With r2SCAN+rVV10, we obtain for BaAu4Sb4 [P42/n] a states at the Fermi level per eV per atom of its element (Ba 5d) of 0.22, a states at the Fermi level per eV per atom of its element (Au 5d) of 0.087, a states at the Fermi level per eV per atom of its element (Sb 5s) of 0.024 and a states at the Fermi level per eV per atom of its element (Sb 5p) of 0.42.
Calculations on hexagonal ZrP [P63/mmc] with r2SCAN meta-GGA yield a states at the Fermi level per eV per atom of its element (Zr 4d) of 0.53 and a states at the Fermi level per eV per atom of its element (P 3p) of 0.051.